AlRuCoTi in F-43m | r²SCAN, quasi-harmonic to first order | average linear CTE at 300 K (r2SCAN) 6.9 ppm/°C | r2SCAN average linear TEC in the range 300–1000 K 7.6 ppm/°C | mode-averaged Grüneisen parameter at 300 K calculated with the r²SCAN functional 1.57 | isochoric temperature derivative of pressure at 300 K from r2SCAN 4.39 MPa/K
AuScGe in P63mc | r²SCAN, quasi-harmonic to first order | average linear CTE at 300 K (r2SCAN) 12.6 ppm/°C | r2SCAN average linear TEC in the range 300–1000 K 13.0 ppm/°C | mode-averaged Grüneisen parameter at 300 K calculated with the r²SCAN functional 1.91 | isochoric temperature derivative of pressure at 300 K from r2SCAN 4.05 MPa/K
monoclinic aluminum niobate | r²SCAN, quasi-harmonic to first order | average linear CTE at 300 K (r2SCAN) 3.5 ppm/°C | r2SCAN average linear TEC in the range 300–1000 K 4.9 ppm/°C | mode-averaged Grüneisen parameter at 300 K calculated with the r²SCAN functional 0.79 | isochoric temperature derivative of pressure at 300 K from r2SCAN 1.95 MPa/K
NbNaO2 in P63/mmc | r²SCAN+rVV10, quasi-harmonic to first order | average linear CTE at 300 K (r2SCAN) 8.9 ppm/°C | r2SCAN average linear TEC in the range 300–1000 K 10.5 ppm/°C | mode-averaged Grüneisen parameter at 300 K calculated with the r²SCAN functional 1.43 | isochoric temperature derivative of pressure at 300 K from r2SCAN 4.19 MPa/K | axial thermal expansivity along a at T = 300 K from r²SCAN 6.5 ppm/°C | axial thermal expansivity along b at T = 300 K from r²SCAN 6.5 ppm/°C
Ga8SbAs7 in F-43m | r²SCAN+rVV10, quasi-harmonic to first order | average linear CTE at 300 K (r2SCAN) 6.3 ppm/°C | r2SCAN average linear TEC in the range 300–1000 K 6.8 ppm/°C | mode-averaged Grüneisen parameter at 300 K calculated with the r²SCAN functional 0.81 | isochoric temperature derivative of pressure at 300 K from r2SCAN 1.34 MPa/K
SnNiLa2O6 in P21/c | r²SCAN, quasi-harmonic to first order | average linear CTE at 300 K (r2SCAN) 7.8 ppm/°C | r2SCAN average linear TEC in the range 300–1000 K 9.0 ppm/°C | mode-averaged Grüneisen parameter at 300 K calculated with the r²SCAN functional 1.37 | isochoric temperature derivative of pressure at 300 K from r2SCAN 3.60 MPa/K
Ta2MnFe3 in P63/mmc | r²SCAN, quasi-harmonic to first order | average linear CTE at 300 K (r2SCAN) 7.2 ppm/°C | r2SCAN average linear TEC in the range 300–1000 K 7.5 ppm/°C | mode-averaged Grüneisen parameter at 300 K calculated with the r²SCAN functional 1.33 | isochoric temperature derivative of pressure at 300 K from r2SCAN 3.84 MPa/K
Ta2TiB2 in P4/mbm | r²SCAN, quasi-harmonic to first order | average linear CTE at 300 K (r2SCAN) 5.6 ppm/°C | r2SCAN average linear TEC in the range 300–1000 K 6.7 ppm/°C | mode-averaged Grüneisen parameter at 300 K calculated with the r²SCAN functional 1.48 | isochoric temperature derivative of pressure at 300 K from r2SCAN 4.04 MPa/K
zinc sulfate (ZnSO4) in I-4 | r²SCAN, quasi-harmonic to first order | average linear CTE at 300 K (r2SCAN) 8.5 ppm/°C | mode-averaged Grüneisen parameter at 300 K calculated with the r²SCAN functional 0.25 | isochoric temperature derivative of pressure at 300 K from r2SCAN 0.44 MPa/K | axial thermal expansivity along a at T = 300 K from r²SCAN 23.8 ppm/°C | axial thermal expansivity along b at T = 300 K from r²SCAN 23.8 ppm/°C | thermal expansion coefficient along the c axis at 300 K calculated with r2SCAN -22.3 ppm/°C
Fe13Co3 in P4/mmm | r²SCAN, quasi-harmonic to first order | average linear CTE at 300 K (r2SCAN) 10.9 ppm/°C | r2SCAN average linear TEC in the range 300–1000 K 12.0 ppm/°C | mode-averaged Grüneisen parameter at 300 K calculated with the r²SCAN functional 1.83 | isochoric temperature derivative of pressure at 300 K from r2SCAN 5.98 MPa/K
TaHf2Si2 in P4/mbm | r²SCAN, quasi-harmonic to first order | average linear CTE at 300 K (r2SCAN) 6.5 ppm/°C | r2SCAN average linear TEC in the range 300–1000 K 7.0 ppm/°C | mode-averaged Grüneisen parameter at 300 K calculated with the r²SCAN functional 1.53 | isochoric temperature derivative of pressure at 300 K from r2SCAN 3.34 MPa/K
calcite-type gallium borate in R-3c | r²SCAN, quasi-harmonic to first order | average linear CTE at 300 K (r2SCAN) 6.0 ppm/°C | r2SCAN average linear TEC in the range 300–1000 K 7.6 ppm/°C | mode-averaged Grüneisen parameter at 300 K calculated with the r²SCAN functional 1.25 | isochoric temperature derivative of pressure at 300 K from r2SCAN 3.64 MPa/K
PdNi2P in Cmcm | r²SCAN, quasi-harmonic to first order | average linear CTE at 300 K (r2SCAN) 12.4 ppm/°C | r2SCAN average linear TEC in the range 300–1000 K 13.3 ppm/°C | mode-averaged Grüneisen parameter at 300 K calculated with the r²SCAN functional 2.26 | isochoric temperature derivative of pressure at 300 K from r2SCAN 7.21 MPa/K
Ga2GeTe in I-42d | r²SCAN+rVV10, quasi-harmonic to first order | average linear CTE at 300 K (r2SCAN) 7.9 ppm/°C | r2SCAN average linear TEC in the range 300–1000 K 8.4 ppm/°C | mode-averaged Grüneisen parameter at 300 K calculated with the r²SCAN functional 0.87 | isochoric temperature derivative of pressure at 300 K from r2SCAN 1.31 MPa/K
Ruddlesden-Popper barium orthostannate in I4/mmm | r²SCAN, quasi-harmonic to first order | average linear CTE at 300 K (r2SCAN) 10.5 ppm/°C | r2SCAN average linear TEC in the range 300–1000 K 11.5 ppm/°C | mode-averaged Grüneisen parameter at 300 K calculated with the r²SCAN functional 1.57 | isochoric temperature derivative of pressure at 300 K from r2SCAN 3.36 MPa/K | axial thermal expansivity along a at T = 300 K from r²SCAN 10.4 ppm/°C | axial thermal expansivity along b at T = 300 K from r²SCAN 10.4 ppm/°C
ZrMgN2 in I41/amd | r²SCAN, quasi-harmonic to first order | average linear CTE at 300 K (r2SCAN) 9.5 ppm/°C | r2SCAN average linear TEC in the range 300–1000 K 10.9 ppm/°C | mode-averaged Grüneisen parameter at 300 K calculated with the r²SCAN functional 1.93 | isochoric temperature derivative of pressure at 300 K from r2SCAN 5.35 MPa/K | axial thermal expansivity along a at T = 300 K from r²SCAN 7.6 ppm/°C | axial thermal expansivity along b at T = 300 K from r²SCAN 7.6 ppm/°C
potassium hexahydroxoplumbate(IV) (K2Pb(OH)6) in R-3 | r²SCAN+rVV10, quasi-harmonic to first order | average linear CTE at 300 K (r2SCAN) 26.9 ppm/°C | mode-averaged Grüneisen parameter at 300 K calculated with the r²SCAN functional 1.36 | isochoric temperature derivative of pressure at 300 K from r2SCAN 3.15 MPa/K